Computed values

transition-state theory on HSE06-D3(BJ)//r2SCAN+rVV10 run on a-Al2O3 with an OH site density of 7.2 sites/nm², reaction O-H* + MoCl5 → O-MoCl4* + HCl at a full inhibitor layer of dichlorodimethylsilane (bound by SiMe2Cl2 + H* → SiC2H6Cl* + HCl; 3.6 per nm²), less one molecule per cell,, 10 Pa gas pressure, 1.11 nm² cell (remark: not checked against measurements; one patch of a glass that a learned potential made; the slab has a lower form; with estimated vibrations) finished: Arrhenius activation energy of the surface reaction starting from the adsorbed state at 400 °C = 1.10 eV, log10 of the rate constant from the adsorbed state in s⁻¹ at 400 °C = 3.5, log10 of the reverse rate constant in s⁻¹ at 400 °C = 10.0, log10 of the reactive sticking probability at 400 °C = -7.7
transition-state theory on rev-vdW-DF2//r2SCAN+rVV10 run on Ru(0001) (clean surface), reaction WF6 → WF5* + F*, 10 Pa gas pressure, 1.01 nm² cell (remark: this method missed its lab check on sticking probabilities; a higher saddle may lie on the way) finished: Arrhenius activation energy of the surface reaction starting from the adsorbed state at 250 °C = 0.08 eV, log10 of the rate constant from the adsorbed state in s⁻¹ at 250 °C = 12.1, log10 of the reverse rate constant in s⁻¹ at 250 °C = 8.9, log10 of the forward rate per site in s⁻¹ at 250 °C, ignoring the reverse reaction = 3.9
transition-state theory on r2SCAN+rVV10 run on a-Si3N4 with 4.3 NH2/nm² and 4.3 NH/nm², reaction Mo(CO)6 → Mo(CO)5* + CO at a full inhibitor layer of butylamine (bound by BuNH2 → C4H11N*; 1.7 per nm²), less one molecule per cell,, 10 Pa gas pressure, 1.16 nm² cell (remark: not checked against measurements; its edge-sharing tetrahedra may be unusually reactive; one patch of a glass that a learned potential made; the slab has a lower form; with estimated vibrations) finished: Arrhenius activation energy of the surface reaction starting from the adsorbed state at 250 °C = 1.13 eV, log10 of the pre-exponential factor for the reaction from the adsorbed state in s⁻¹ at 250 °C = 12.2, log10 of the rate constant from the adsorbed state in s⁻¹ at 250 °C = 1.3, log10 of the reverse rate constant in s⁻¹ at 250 °C = 7.4, log10 of the reactive sticking probability at 250 °C = -10.5
transition-state theory on HSE06-D3(BJ)//r2SCAN+rVV10 run on a-SiO2 with an OH site density of 4.1 sites/nm², reaction O-H* + HfCp2Cl2 → O-Hf(C5H5)2Cl* + HCl (HfCp2Cl2 = dichlorobis(cyclopentadienyl)hafnium) at a full inhibitor layer of bis(dimethylamino)dimethylsilane (bound by SiMe2(NMe2)2 + H* → SiC4H12N* + C2H7N; 2.1 per nm²), less one molecule per cell,, 10 Pa gas pressure, 1.45 nm² cell (remark: not checked against measurements; one patch of a glass that a learned potential made; the reference layer relaxed to a lower form; the slab has a lower form; with estimated vibrations) finished: Arrhenius activation energy of the surface reaction starting from the adsorbed state at 250 °C = 1.16 eV, log10 of the rate constant from the adsorbed state in s⁻¹ at 250 °C = 0.6, log10 of the reverse rate constant in s⁻¹ at 250 °C = 7.9, log10 of the reactive sticking probability at 250 °C = -8.6
transition-state theory on r2SCAN+rVV10 run on hydroxylated m-ZrO2(-111) slab carrying 4.5 bridging OH per nm², reaction O-H* + HfCl4 → O-HfCl3* + HCl at a full inhibitor layer of aniline (bound by aniline + OH* → C6H6N* + H2O; 2.3 per nm²), less one molecule per cell,, 10 Pa gas pressure, 1.33 nm² cell (remark: not checked against measurements; from a constrained structure, not a true saddle; the true top may be higher; with estimated vibrations) finished: Arrhenius activation energy of the surface reaction starting from the adsorbed state at 250 °C = 0.92 eV, log10 of the pre-exponential factor for the reaction from the adsorbed state in s⁻¹ at 250 °C = 13.1, log10 of the rate constant from the adsorbed state in s⁻¹ at 250 °C = 4.2, log10 of the reactive sticking probability at 250 °C = 0.0
transition-state theory on optB88-vdW//r2SCAN+rVV10 run on Cu2O(100) with 5.6×10¹⁴ cm⁻² bridging OH (copper native oxide model), reaction O-H* + HfCl4 → O-HfCl3* + HCl at a full inhibitor layer of acetic acid (bound by AcOH + OH* → C2H3O2* + H2O; 5.6 per nm²), less one molecule per cell,, 10 Pa gas pressure, 1.43 nm² cell (remark: not checked against measurements; an unconfirmed saddle; with estimated vibrations) finished: Arrhenius activation energy of the surface reaction starting from the adsorbed state at 250 °C = 1.30 eV, log10 of the rate constant from the adsorbed state in s⁻¹ at 250 °C = 0.6, log10 of the reactive sticking probability at 250 °C = -1.0
transition-state theory on rev-vdW-DF2//r2SCAN+rVV10 run on a-HfO2 with an OH site density of 6.7 sites/nm², reaction Hf(NEtMe)4 → HfC12H32N4(H)* (in which the surface's O-H bond parts, with what it took from the surface in brackets; Hf(NEtMe)4 = tetrakis(ethylmethylamido)hafnium) at a full inhibitor layer of bis(dimethylamino)dimethylsilane (bound by SiMe2(NMe2)2 + H* → SiC4H12N* + C2H7N; 1.7 per nm²), 10 Pa gas pressure, 1.19 nm² cell (remark: not checked against measurements; one patch of a glass that a learned potential made; with estimated vibrations) finished: Arrhenius activation energy of the surface reaction starting from the adsorbed state at 250 °C = 0.58 eV, log10 of the rate constant from the adsorbed state in s⁻¹ at 250 °C = 5.8, log10 of the forward rate per site in s⁻¹ at 250 °C, ignoring the reverse reaction = -3.5
transition-state theory on r2SCAN+rVV10 run on bare TiN(100), reaction MoCl5 → MoCl4* + Cl* at a full inhibitor layer of acetylacetone (enol) (bound by Hacac → C5H7O2* + ½ H2; 3.4 per nm²), less one molecule per cell,, 1.78 nm² cell, gas at 10 Pa (remark: not checked against measurements; an unconfirmed saddle; with estimated vibrations) finished: Arrhenius activation energy of the surface reaction starting from the adsorbed state at 400 °C = 0.45 eV, log10 of the pre-exponential factor for the reaction from the adsorbed state in s⁻¹ at 400 °C = 13.2, log10 of the rate constant from the adsorbed state in s⁻¹ at 400 °C = 9.8, log10 of the reverse rate constant in s⁻¹ at 400 °C = -1.6, log10 of the reactive sticking probability at 400 °C = 0.0
transition-state theory on r2SCAN+rVV10 run on bare W(110), reaction [C5H7O2]* + MoOCl4 → Cl* + [C5H7O2]MoOCl3* at a full inhibitor layer of acetylacetone (enol) (bound by Hacac → C5H7O2* + ½ H2; 2.7 per nm²), 1.48 nm² cell, gas at 10 Pa (remark: not checked against measurements; each molecule is taken to wait as the bound ion; from a constrained structure, not a true saddle; other bonds change too; the adsorbed precursor is ionized, so this holds only at about one per cell; the top may be a constrained point on the way into the layer; with estimated vibrations) finished: Arrhenius activation energy of the surface reaction starting from the adsorbed state at 400 °C = 0.61 eV, log10 of the pre-exponential factor for the reaction from the adsorbed state in s⁻¹ at 400 °C = 11.8, log10 of the rate constant from the adsorbed state in s⁻¹ at 400 °C = 7.3, log10 of the forward rate per site in s⁻¹ at 400 °C, ignoring the reverse reaction = 4.1
transition-state theory on optB88-vdW//r2SCAN+rVV10 run on Si0.5Ge0.5(100)(2×1) at 1 ML H coverage (one H on each dimer atom), reaction aniline → NHPh* + H* (by N-H scission, opening one of the surface's Si-Ge bonds), 10 Pa gas pressure, 1.22 nm² cell (remark: r2SCAN+rVV10 missed its lab check on sticking probabilities; one random arrangement of the alloy) finished: Arrhenius activation energy of the surface reaction starting from the adsorbed state at 250 °C = 0.85 eV, log10 of the rate constant from the adsorbed state in s⁻¹ at 250 °C = 3.0, log10 of the reverse rate constant in s⁻¹ at 250 °C = 2.7, log10 of the forward rate per site in s⁻¹ at 250 °C, ignoring the reverse reaction = -4.9
transition-state theory on optB88-vdW//r2SCAN+rVV10 run on a-Ta2O5 with an OH site density of 4.7 sites/nm², reaction O-H* + RuCp2 → O-Ru(C5H5)* + CpH (RuCp2 = bis(cyclopentadienyl)ruthenium), 10 Pa gas pressure, 1.27 nm² cell (remark: r2SCAN+rVV10 missed its lab check on sticking probabilities; one patch of a glass that a learned potential made; the slab has a lower form) finished: Arrhenius activation energy of the surface reaction starting from the adsorbed state at 250 °C = 1.18 eV, log10 of the rate constant from the adsorbed state in s⁻¹ at 250 °C = 0.7, log10 of the reverse rate constant in s⁻¹ at 250 °C = 9.1, log10 of the reactive sticking probability at 250 °C = -9.3
transition-state theory on HSE06-D3(BJ)//r2SCAN+rVV10 run on 4H-SiC(0001), with one OH on each top Si atom, reaction O-H* + SiMe3(NMe2) → O-SiMe3* + HNMe2 (SiMe3(NMe2) = (dimethylamino)trimethylsilane), 0.98 nm² cell, gas at 10 Pa (remark: r2SCAN+rVV10 missed its lab check on sticking probabilities; a higher saddle may lie on the way; on the hexagonally stacked one of this polytype's two terraces) finished: Arrhenius activation energy of the surface reaction starting from the adsorbed state at 250 °C = 1.74 eV, log10 of the rate constant from the adsorbed state in s⁻¹ at 250 °C = -8.1, log10 of the reverse rate constant in s⁻¹ at 250 °C = -8.9, log10 of the reactive sticking probability at 250 °C = -20.9
transition-state theory on rev-vdW-DF2//r2SCAN+rVV10 run on H/Si(100)-(2×1) at one H per dimer atom, reaction Si-H* + HfCp(NMe2)3 → Si-Hf(C5H5)(NMe2)2* + HNMe2 (HfCp(NMe2)3 = (cyclopentadienyl)tris(dimethylamido)hafnium), 10 Pa gas pressure, 1.18 nm² cell (remark: this method missed its lab check on sticking probabilities) finished: Arrhenius activation energy of the surface reaction starting from the adsorbed state at 250 °C = 0.58 eV, log10 of the rate constant from the adsorbed state in s⁻¹ at 250 °C = 7.3, log10 of the reverse rate constant in s⁻¹ at 250 °C = 12.8, log10 of the reactive sticking probability at 250 °C = -6.6
transition-state theory on optB88-vdW//r2SCAN+rVV10 run on Cu(111) (clean surface), reaction CoCp2 → Co(C5H5)* + C5H5* (CoCp2 = bis(cyclopentadienyl)cobalt) at a full inhibitor layer of acetylacetone (enol) (bound by Hacac → C5H7O2* + ½ H2; 2.7 per nm²), 10 Pa gas pressure, 1.48 nm² cell (remark: not checked against measurements; a spectator ligand has slipped on or left its metal; from a constrained structure, not a true saddle; the inhibitors move aside, over an unknown barrier; with estimated vibrations) finished: Arrhenius activation energy of the surface reaction starting from the adsorbed state at 250 °C = 1.80 eV, log10 of the rate constant from the adsorbed state in s⁻¹ at 250 °C = -4.7, log10 of the reverse rate constant in s⁻¹ at 250 °C = 2.1, log10 of the forward rate per site in s⁻¹ at 250 °C, ignoring the reverse reaction = -9.3
transition-state theory on optB88-vdW//r2SCAN+rVV10 run on Co(0001) (clean surface), reaction HfCp(NMe2)3 → C11H22HfN3* + H* (by C-H scission; HfCp(NMe2)3 = (cyclopentadienyl)tris(dimethylamido)hafnium), 10 Pa gas pressure, 0.84 nm² cell (remark: r2SCAN+rVV10 missed its lab check on sticking probabilities; crowded by its periodic images) finished: Arrhenius activation energy of the surface reaction starting from the adsorbed state at 250 °C = 0.56 eV, log10 of the rate constant from the adsorbed state in s⁻¹ at 250 °C = 11.9, log10 of the reverse rate constant in s⁻¹ at 250 °C = 8.2, log10 of the reactive sticking probability at 250 °C = 0.0
transition-state theory on rev-vdW-DF2//r2SCAN+rVV10 run on Mo(110) (clean surface), reaction MoCl5 → MoCl4* + Cl* at a full inhibitor layer of imidazole (bound by imidazole → C3H3N2* + ½ H2; 5.9 per nm²), 10 Pa gas pressure, 1.54 nm² cell (remark: not checked against measurements; each molecule is taken to wait as the bound ion; the adsorbed precursor is ionized, so this holds only at about one per cell; with estimated vibrations) finished: Arrhenius activation energy of the surface reaction starting from the adsorbed state at 400 °C = 1.78 eV, log10 of the rate constant from the adsorbed state in s⁻¹ at 400 °C = -1.3, log10 of the forward rate per site in s⁻¹ at 400 °C, ignoring the reverse reaction = -1.3